First-principles data

SnSi<sub>5</sub>C<sub>6</sub> in C2, pressure: 5 GPa
functional: DFT (PBE)
directional harmonic mean hole mass ⟨1/m<sub>h</sub>*⟩⁻¹: 0.537 m_0

GeSi4 in C2/m, +3% uniaxial strain along [010]
functional: DFT-LDA
directional harmonic mean hole mass ⟨1/m<sub>h</sub>*⟩⁻¹: 0.189 m_0

L12 FePd<sub>3</sub>
functional: CHGNet 0.3.0 (machine-learned potential)
volume per atom: 14.6 Å3/atom

aluminium tantalate (AlTaO<sub>4</sub>) in Pnc2
functional: PBE+rVV10L
calculated energy gap: 3.66 eV

CoCuAl<sub>2</sub> intermetallic in P4/mmm, pressure: 2.5 GPa
functional: EAM (force field)
volume per atom: 13.1 Å3/atom

In6GaAlN8 in P3m1, -4.5% uniaxial strain along [0001]
functional: DFT (PBEsol)
volume per atom: 13.9 Å3/atom

PbMgSSe in Pmm2
functional: DFT (PBE)
volume per atom: 26.5 Å3/atom

cristobalite-like boron phosphate, +2.25% (001) biaxial strain
functional: DFT (r2SCAN)
calculated lowest direct band-gap energy E<sub>dir</sub>: 8.249 eV